1. Na3VOS3 in #36, electrons: r2SCAN with spin–orbit coupling (remark: The electrons are so heavy that they may hop rather than move in bands, which the calculation assumes) Seebeck coefficient at 600 K (doping 1e+18 per cm³) -786 μV/K, Seebeck coefficient at 600 K (doping 1e+19 per cm³) -588 μV/K, Seebeck coefficient at 600 K (doping 1e+20 per cm³) -390 μV/K, Seebeck coefficient at 600 K (doping 1e+21 per cm³) -190 μV/K
2. calcite-type AlBO3, electrons: HSE06 with spin–orbit coupling Seebeck coefficient at 600 K (doping 1e+18 per cm³) -632 μV/K, Seebeck coefficient at 600 K (doping 1e+19 per cm³) -434 μV/K, Seebeck coefficient at 600 K (doping 1e+20 per cm³) -241 μV/K, Seebeck coefficient at 600 K (doping 1e+21 per cm³) -83 μV/K